* CeMnH5 (space group No. 63): DFT (r2SCAN) average QTAIM charge of Ce 1.85 e, average QTAIM charge of Mn 0.69 e, average QTAIM charge of H -0.51 e
* Sc3Cu2 (space group No. 123): DFT (r2SCAN) closest Sc–Cu contact distance 2.79 Å, shortest Sc–Sc distance 3.23 Å
* Pd3Ag2Al (space group No. 65): DFT (r2SCAN) unscreened Drude plasma energy 5.67 eV, minimum unscreened plasma energy over polarizations 4.81 eV, negative of the ratio of the real to the imaginary part of the permittivity at 633 nm 0.59, solar absorptance at zero transmittance 33 %, VLT (10 nm film) 32 %, spectral width of the hyperbolic regime 0.00 eV
* Fe4Ti2O9 (space group P-1): r2SCAN+U Pugh ratio (K/G) 2.68, longitudinal acoustic velocity 7.66 km/s, sound velocity vT (shear mode) 3.82 km/s, Debye-averaged speed of sound 4.29 km/s, Debye temperature 584 K, minimum phonon thermal conductivity 1.8 W/m·K
* Cs2CrBr2Cl2 (space group No. 64): r2SCAN+U+rVV10 formation energy -1.81 eV per atom
* TaNb4W4 (space group I4/mmm): DFT (r2SCAN) (remark: metallic, and in good metals electrons carry most of the heat) Pugh ratio (K/G) 3.28, longitudinal acoustic velocity 4.83 km/s, sound velocity vT (shear mode) 2.25 km/s, Debye-averaged speed of sound 2.53 km/s, Debye temperature 294 K, minimum phonon thermal conductivity 0.79 W/m·K
* MnPa2S6 (space group No. 58): r2SCAN+rVV10 me*[010] 7.8 mₑ, conduction-band effective mass along a 8.8 mₑ, electron effective mass along c 22 mₑ
* HfRh2Al5 (space group No. 139): DFT (r2SCAN) interband part of Im ε(ω) at a photon energy of 0.5 eV 32, interband part of Im ε(ω) at a photon energy of 0.75 eV 19, interband part of Im ε(ω) at a photon energy of 1 eV 24, interband part of Im ε(ω) at a photon energy of 1.25 eV 29, interband part of Im ε(ω) at a photon energy of 1.5 eV 29, interband part of Im ε(ω) at a photon energy of 2 eV 22
* Y3Sc3IrGe2 (space group Amm2): DFT (r2SCAN) V/N 22.9 Å3/atom
* LaAuAl5 (space group No. 123): DFT (r2SCAN) per-atom electron population of the occupied La(5d) states 2.9, occupied La 5d band centre relative to EF -2.85 eV, per-atom electron population of the occupied La(4f) states 0.2, occupied La 4f band centre relative to EF -1.28 eV, per-atom electron population of the occupied Au(5d) states 9.5, occupied Au 5d band centre relative to EF -6.72 eV
* C7H5N3OS (space group P21/c): r2SCAN+rVV10 average QTAIM charge of C 0.43 e, average QTAIM charge of H 0.19 e, average QTAIM charge of O -1.12 e, average QTAIM charge of N -0.98 e, average QTAIM charge of S 0.10 e
* CaMgSn5 (space group Cmmm): DFT (r2SCAN) average QTAIM atomic volume of Ca 15.0 Å^3, average QTAIM atomic volume of Mg 8.8 Å^3, average QTAIM atomic volume of Sn 34.2 Å^3